[DD-r2SCAN] zinc-blende gallium(III) phosphide [#216], Tc atom occupying a Ga lattice site, total magnetic moment 0 μB for q = 0 and 1 μB for q = -1 (remark: such values missed their lab check): vertical PL energy, conduction band electron captured by the defect at q = 0 = 0.45 eV, optical ionization energy (vertical) for electron detrapping from charge -1 = 0.81 eV, classical (Franck-Condon) emission energy for radiative hole capture at charge -1 = 1.54 eV, E_opt (vertical), hole photoionization to the valence band from charge 0 = 1.90 eV
[r2SCAN] amorphous oxide of In and Zn in the atomic ratio 5:1, O atom (bonded to 3 In and 1 Zn; to 4 In and 1 Zn without the defect; 3.32 Å from the defect) at an O vacancy (charge 0; the missing O was bonded to 4 In; nearest metals In at 1.8 Å, In at 2.0 Å, In at 2.8 Å, In at 2.8 Å and In at 3.7 Å) (remark: such values missed their lab check; a learned potential made the glass; the structure isn't a minimum in HSE06; it may ionize in a larger cell; includes a lasting rearrangement of the glass): electric quadrupole coupling constant C_Q of the O-17 nucleus = -1.78 MHz, asymmetry parameter η of the electric field gradient tensor = 0.13
[scalar-relativistic CCSD(T)] pair of neutral Si and S atoms in vacuum, lowest-energy state found, zero impact parameter, as a function of c.m. collision energy (remark: not checked against measurements): apsis of the collision at 1 eV = 1.470 Å, apsis of the collision at 3 eV = 1.428 Å, apsis of the collision at 10 eV = 1.324 Å, apsis of the collision at 30 eV = 1.153 Å, apsis of the collision at 100 eV = 0.875 Å, apsis of the collision at 300 eV = 0.624 Å
[RPBE + defect scattering theory] ZrSi2 [Cmcm], off-center Zr on Si's site, the 4c Si site whose nearest neighbor is Si at 2.39 Å (remark: not checked against measurements): Tr(Δρ0)/(3c) (c → 0) = 27.3 μΩ cm per at.%
[r2SCAN-D4//PBE0-D3(BJ)] gas-phase reaction HfH3 → HfH2 + H (remark: not checked against measurements): bond dissociation enthalpy at 298 K = 314.1 kJ mol⁻¹
[harmonic transition-state theory on RPBE//rev-vdW-DF2] reaction of adsorbed NH3 with adsorbed Cl to produce adsorbed NH2 and HCl on the Mo/N-terminated (001) surface of β-Mo2N (remark: the program warned about an electronic state): log10 of the forward reaction rate per site in s⁻¹ at unit coverages and 200 °C = -5.6, log10 of the forward reaction rate per site in s⁻¹ at unit coverages and 300 °C = -2.6, log10 of the forward reaction rate per site in s⁻¹ at unit coverages and 400 °C = -0.4
[PBE0-D3(BJ)//ωB97X-D3(BJ)] the gas-phase dissociation SnCl2(OMe) → SnCl(OMe) + Cl (remark: not checked against measurements): dissociation energy at 0 K = 1.87 eV
[r2SCAN + defect scattering theory] Ni5Al3 [Cmmm], off-center N on Al's site, the 2b Al site, with the a axis shorter than b (remark: not checked against measurements): Tr(Δρ0)/(3c) (c → 0) = 36.4 μΩ cm per at.%, dρ_0,a/dc (c → 0) = 31.3 μΩ cm per at.%, dilute-limit defect resistivity per at.% for current along b = 49.4 μΩ cm per at.%, c-axis residual resistivity per atomic percent in the dilute limit = 28.5 μΩ cm per at.%
[HSE06] diamond cubic silicon, vacancy–Cl complex (V_Si–Cl_i), lowest-energy structure taken separately for each charge: change in defect formation energy at -1.5% volumetric strain under hydrostatic deformation, charge state +2, Fermi level at the VBM = 101 meV, change in defect formation energy at +1.5% volumetric strain under hydrostatic deformation, charge state +2, Fermi level at the VBM = -104 meV, change in defect formation energy at -1% strain under uniaxial stress along [110] for charge state +2, most favorable orientation, Fermi level at the VBM = 152 meV, change in defect formation energy at +1% strain under uniaxial stress along [110] for charge state +2, most favorable orientation, Fermi level at the VBM = 25 meV
[LAK on r2SCAN geometries] amorphous InGaZnO_x (In/Ga/Zn molar ratio 2/1/1), In atom (bonded to 5 O at 2.07 to 2.29 Å), pristine, quenched model 5 (remark: such values missed their lab check, which had only other elements; a learned potential made the glass): ¹¹⁵In quadrupolar coupling constant C_Q = -213 MHz
[r2SCAN-D4//ωB97X-D3(BJ)] electron-induced heterolytic cleavage GaCl(NH3) → Ga(NH3)⁺ + Cl⁻ in the gas phase (remark: not checked against measurements): thermochemical threshold at 0 K = 6.34 eV
[r2SCAN+rVV10] (101)-oriented α-cristobalite SiO2 with a single-silanol surface concentration of 4.9 × 10¹⁴ cm⁻², Al atom (bonded to C and 2 Cl, and to O of the surface) of intact adsorbed AlMeCl2, adsorption density 0.61 nm⁻²: r(Al-C) = 1.93 Å, smallest bond length d(Al–Cl) = 2.14 Å, Al-Cl bond length (max) = 2.18 Å, interatomic distance of the Al-O bond (adsorbate to substrate) = 1.89 Å, z coordinate relative to the highest non-hydrogen atom of the slab without adsorbate = 1.8 Å
[transition-state theory on optB88-vdW//r2SCAN+rVV10] bare Ru(0001) surface, bis(ethylcyclopentadienyl)ruthenium adsorbed on a full inhibitor layer of hexamethyldisilazane (bound by SiMe3(NHSiMe3) → Si2C6H18N* + ½ H2; 1.9 per nm²), in-plane cell area 1.57 nm² (remark: not checked against measurements; with estimated vibrations): Arrhenius parameter Ea of molecular desorption at 250 °C = 0.80 eV, log10 of the molecular desorption rate constant in s⁻¹ at 150 °C = 8.7, log10 of the molecular desorption rate constant in s⁻¹ at 250 °C = 10.5, log10 of the molecular desorption rate constant in s⁻¹ at 350 °C = 11.7
[transition-state theory on rev-vdW-DF2//r2SCAN+rVV10] bare Cu(111), HfI4 adsorbed on a full inhibitor layer of acetylacetone (enol) (bound by Hacac → C5H7O2* + ½ H2; 2.7 per nm²), 1.48 nm² cell, gas at 10 Pa (remark: not checked against measurements; it binds more strongly between the inhibitors; with estimated vibrations): common logarithm of the fraction of sites occupied by the intact molecule at equilibrium at 250 °C, disregarding reactions = -10.8
[LAK on r2SCAN geometries] amorphous Ga2O3, O atom (neighbours Ga at 1.83 Å (which has 3 O), Ga at 1.89 Å (3 O), Ga at 2.01 Å (6 O); 2.16 Å from the defect) at an O vacancy holding one H (charge 0; as H on metal; the missing O was bonded to 3 Ga; nearest metals Ga at 1.4 Å, Ga at 1.8 Å, Ga at 2.6 Å, Ga at 3.4 Å and Ga at 3.5 Å) (remark: a learned potential made the glass; this form is never the stable one in HSE06): atomic s spin population ρs in the PAW sphere = 0.005 electrons, α minus β p-electron population in the atom's PAW sphere = 0.069 electrons
[r2SCAN] rock-salt magnesia, Mn interstitial (remark: a lower state may be missing): unpaired-spin count for q = +3 = 4, unpaired-spin count for q = +1 = 4, unpaired-spin count for q = 0 = 3, local magnetic moment on the Mn atom in charge state +3, within its PAW sphere = 3.53 Bohr magnetons, local magnetic moment on the Mn atom in charge state +1, within its PAW sphere = 3.43 Bohr magnetons, local magnetic moment on the Mn atom in charge state 0, within its PAW sphere = 2.77 Bohr magnetons
[rev-vdW-DF2 on r2SCAN+rVV10 geometries] Si28B24N54C8H10 model of amorphous SiBCN with 8 at.% hydrogen, reaction Si-C + H2 → Si-H + H-C of one molecule with one Si-C bond, 3 typical bonds, averaged (remark: the same calculation in r2SCAN+rVV10 missed its lab check on reaction energies; the glass is a bond-switching model; this glass's gap and easiest reactions may be those of defects; many such bonds gave no path): reaction energy relative to the gas-phase molecule and the pristine glass (negative = exothermic) = 0.93 eV
[PBEsol] a-W5Si3, quenched from the melt (remark: a learned potential made the glass): typical Si–Si NN distance = 2.54 Å, representative nearest-W distance for Si atoms = 2.48 Å, typical W–W NN distance = 2.66 Å
[transition-state theory on HSE06-D3(BJ)//r2SCAN+rVV10] a-HfO2 with an OH site density of 6.7 sites/nm², reaction O-H* + HfCp(NMe2)3 → O-Hf(C5H5)(NMe2)2* + HNMe2 (HfCp(NMe2)3 = (cyclopentadienyl)tris(dimethylamido)hafnium) at a full inhibitor layer of trimethoxy(propyl)silane (bound by Si(nPr)(OMe)3 + H* → SiC5H13O2* + CH4O; 2.5 per nm²), in-plane cell area 1.19 nm², pressure of the gas 10 Pa (remark: not checked against measurements; from a constrained structure, not a true saddle; one patch of a glass that a learned potential made; the final products' energy is unknown; with estimated vibrations): log10 of the net turnover frequency in s⁻¹ at 150 °C, neglecting competing reactions = -50.2, log10 of the net turnover frequency in s⁻¹ at 250 °C, neglecting competing reactions = -42.0, log10 of the net turnover frequency in s⁻¹ at 350 °C, neglecting competing reactions = -36.4
[r2SCAN+rVV10] hexafluoroacetylacetone (enol) adsorbed on bare cubic TaN(100), distorted, associative (non-dissociative) adsorption at 0.65 nm⁻² (remark: the thin slab distorts; the surface is metastable, as it has a lower form): net QTAIM charge of the adsorbate = -1.39 e, adsorbate-induced work function change = 0.54 eV
[ωB97M(2)//PBE0-D3(BJ)] gas-phase reaction Ta(OMe)5 → TaH(OMe)4 + HCHO (remark: not checked against measurements): enthalpy of reaction at 298 K = 213.8 kJ mol⁻¹
[LAK on r2SCAN geometries] amorphous InGaZnO4, O atom (bonded to 2 In, 1 Ga and 1 Zn at 1.86 to 2.34 Å), pristine, quenched model 1 (remark: such values missed their lab check; a learned potential made the glass): electric quadrupole coupling constant C_Q of the O-17 nucleus = -3.06 MHz
[ωB97M-V//ωB97X-D3(BJ)] the gas-phase dissociation Ta(allyl)Cl4⁻ → Ta(allyl)Cl3 + Cl⁻ (remark: not checked against measurements): E_diss at 0 K = 2.28 eV
[r2SCAN] rhombohedral perovskite lanthanum aluminum oxide, H interstitial, lowest-energy structure taken separately for each charge (remark: rough, as the host's stress is far from linear; not checked against measurements): lowest eigenvalue of the elastic dipole tensor in charge state -1, with the Fermi level at the VBM (positive for lattice expansion) = -2.5 eV, middle eigenvalue of the elastic dipole tensor, charge state -1, EF at the valence band maximum (positive for lattice expansion) = 12.0 eV, largest principal value of the elastic dipole tensor in charge state -1 with the Fermi level at the VBM (positive for lattice expansion) = 13.4 eV
[rev-vdW-DF2] the reaction Ti(Cp)* → Ti(cyclo[CCHCHCHCH])* + H* on Si-terminated TiSi(210) (axes b < c < a) (remark: the barrier may be too low, as DFT didn't follow the whole path): carbon-hydrogen distance in the activated complex (bond being broken) = 1.68 Å, magnitude of the imaginary vibrational wavenumber at the saddle point, slab kept rigid = 569 cm⁻¹, Bader charge on the adsorbate in the transition state (net) = -0.04 e, E_ZPE(TS) − E_ZPE(IS) = -0.16 eV
[binary-encounter-Bethe (BEB) theory on Hartree-Fock orbitals with an ωB97M-V threshold] gaseous Hf(OMe)4(PH3), name: tetramethoxo(phosphine)hafnium (remark: not checked against measurements; Hartree-Fock's electronic state may differ from DFT's): 70 eV total electron ionisation (EI) cross-section = 25.3 Å², 100 eV total electron ionisation (EI) cross-section = 25.2 Å², 200 eV total electron ionisation (EI) cross-section = 20.6 Å², 500 eV total electron ionisation (EI) cross-section = 12.4 Å², 1000 eV total electron ionisation (EI) cross-section = 7.56 Å²
[a mean-field microkinetic model on rev-vdW-DF2 (worse than guessing on published processes)] thermal ALD of Ir on Ir(111) using sequential pulses of (MeCp)Ir(CHD), O2 and NH3, doses: 10 Pa for 2 s then 100 Pa for 10 s then 100 Pa for 10 s, with 5 s purges, chd: 1,3-cyclohexadiene (remark: this model missed its lab check; the model has no sink for the precursor's carbon, so any that stays limits growth; no sign that the precursor is stable; rests on which adsorbates are assumed to crowd each other; the precursor may go on decomposing, so the real window may end far lower; the film may be impure; near this end, the outcome rests on a by-product's vapour pressure, which is very unsure): ALD window upper limit (scan range 50–400 °C) = 350 °C
[PBEsol on rescaled r2SCAN geometries (VASP)] scandium trialuminide [#221], Sc substituting for Al at the (111) antiphase boundary, shift vector (1/2)[1-10], taking its bulk site as zero (remark: not checked against measurements): segregation energy at a site with 8 aluminum and 4 scandium neighbours, 1.1 Å from the fault centre = -0.242 eV, segregation energy at a site with 9 aluminum and 3 scandium neighbours, 1.1 Å from the fault centre = -1.279 eV
[HSE06 (partly with r2SCAN force constants) + T-matrix and Boltzmann transport] boron nitride [#216], As atom occupying a B lattice site, 1×10²⁰ cm⁻³ of defects in the +2 charge state, neglecting phonon-carrier scattering (remark: the same calculation in r2SCAN missed its lab check on dopants that give free carriers; the defect's scattering is probably a little low; from a small supercell, whose images affect the defect strongly): avg. phonon-defect scattering rate (ΔIFC only, f = 3 THz) = 0.028 ns⁻¹, avg. phonon-defect scattering rate (ΔIFC only, f = 4 THz) = 0.095 ns⁻¹, avg. phonon-defect scattering rate (ΔIFC only, f = 6 THz) = 0.56 ns⁻¹, avg. phonon-defect scattering rate (ΔIFC only, f = 8 THz) = 2.0 ns⁻¹, avg. phonon-defect scattering rate (ΔIFC only, f = 12 THz) = 14 ns⁻¹, avg. phonon-defect scattering rate (ΔIFC only, f = 16 THz) = 59 ns⁻¹
[r2SCAN+rVV10] AlN(0001) with 75% of the top-layer Al atoms terminated by NH2 and 25% by NH3, etch step *Al + *NH2 + HCl(g) → *Al-Cl + NH3(g) (HCl turning NH2 into NH3), A_cell = 1.00 nm² (remark: not checked against measurements; a higher saddle may lie on the way; a lower path may exist; the polar slab has an unscreened field; the saddle covers only a later part of the step; the saddle covers only part of the step; the saddle may be that of another motion): Ea,rev (from adsorbed products) = 1.38 eV
[r2SCAN] tungsten [#229], unsupported 0.67-nm-thick nanosheet with (110) faces, made, thickness: 3 atomic layers, adsorbate: F (ordered, top side only), coverage: 7 atoms/nm² (remark: not checked against measurements): surface binding energy per adsorbed F atom with respect to ½ F2 (negative if favourable, not ZPE-corrected) = -4.08 eV
[r2SCAN] amorphous InGaZnO_x (In/Ga/Zn molar ratio 4/1/1), H atom (of a hydroxyl; nearest O at 1.025 and 1.49 Å; its O has Zn at 1.99 Å (which has 5 O), Ga at 2.07 Å (5 O), In at 2.24 Å (6 O)) at interstitial H (charge +1; as a hydroxyl; nearest metals Zn at 2.3 Å, In at 2.6 Å, Ga at 2.7 Å, In at 2.7 Å and In at 2.9 Å) (remark: such values missed their lab check, which had only other elements; a learned potential made the glass; includes a lasting rearrangement of the glass): electric quadrupole coupling constant C_Q of the ²H nucleus = 0.138 MHz, asymmetry parameter η of the electric field gradient tensor = 0.06